First-principles data

crystal  symmetry  theory  volume per atom [A^3/atom]
monoclinic InGa3N4  Pm, No. 6  r2SCAN  12.4